First-principles data

## F_O in a-InGaZnO$_{4}$, in place of an O atom that had two Ga neighbors at 1.84 and 1.88 Å and one Zn neighbor at 2.03 Å
r²SCAN results
remark: a learned potential made the glass; not checked against measurements; one site in one model; includes a lasting rearrangement of the glass
Fermi level, counted upwards from the conduction band minimum, at which the ion takes two electrons and parts into a neutral O vacancy and a distant ion (charge +1): 0.66 eV